First-principles data

At the r2SCAN+rVV10 level, the reaction B-C + HBr → B-Br + H-C of one molecule with one B-C bond in amorphous SiBCN (hydrogen content 8 at.%, cell composition Si₂₈B₂₄N₅₄C₈H₁₀) (at one 1.63 Å bond picked for a low transition state, with the attacked B bonded to 2 N and 1 C, and the leaving C to 3 B and 1 Si at angles of 99°, 117° and 120° to the bond, before the molecule comes) (remark: the glass is a bond-switching model) shows an attacked-B Bader charge of 2.16 e and a leaving C Bader charge of -2.66 e.